Simulation summary

According to LAK on r2SCAN geometries, an O atom (bonded to 4 In; 3.16 Å from the defect) at interstitial H (charge -1; as H on metal; nearest metals In at 1.8 Å, In at 2.3 Å, Ga at 3.2 Å, Zn at 3.5 Å and Ga at 3.5 Å) in low-density amorphous InGaZnO$_{4}$ (5.53 g/cm³) (remark: such values missed their lab check; a learned potential made the glass; usually not the lowest form at this charge) has a NQCC C_Q for ¹⁷O of 2.47 MHz.